DFT results

We ran SevenNet-l3i5 (machine-learned potential) on the (11-20) surface of Rh2Co5 (R-3m) (3.8 Å film) and found that its E_surf is 2.31 J m-2.

We ran HISS on Ti₅ZrC₆(010) (C2/m) (film 4.6 angstroms in thickness) (remark: doubtful: it includes the strain energy of another functional's geometry) and found that its E_surf is 4.43 J m-2.